Calculated properties

* bare θ-TaN(0001), ending in Ta, surface Ta atom (bonded to 3 N, and to 2 Cl of the adsorbate; level with the adsorbate-free surface's top heavy atom; one of 2 alike) beside reacted MoCl5 (split into Cl2Mo (on Ta) and 3 × Cl (on Ta)), adsorbed at a surface density of 1.12 × 10¹⁴ per cm²: r2SCAN ΔSCF on r2SCAN+rVV10 geometries (remark: its lab check passed, but had no case like this; the surface is metastable, as it has a lower form; other products may be lower) Ta 4f7/2 relative binding energy (substrate line set to zero) -0.41 eV, Ta 4f7/2 initial-state shift vs. the substrate line -0.03 eV, final-state relaxation term in BE(Ta 4f7/2) − BE(substrate Ta 4f7/2) -0.38 eV